Calculated properties

## CdZn3O4 (R-3m), -2% biaxial strain in the (0001) plane
DFT-r2SCAN results
strain normal to the (0001) plane: 1.683 %

## lead titanium bismuth selenide Pb<sub>2</sub>TiBiSe<sub>6</sub> (R-3), -3% biaxial strain in the (0001) plane
DFT-r2SCAN results
strain normal to the (0001) plane: 3.404 %

## palladium platinum germanide PdPtGe (P6<sub>3</sub>mc), -2.4% biaxial strain in the (0001) plane
DFT-r2SCAN results
strain normal to the (0001) plane: 4.132 %

## Li3N (P6/mmm), +1% biaxial strain in the (0001) plane
DFT-r2SCAN results
strain normal to the (0001) plane: -0.088 %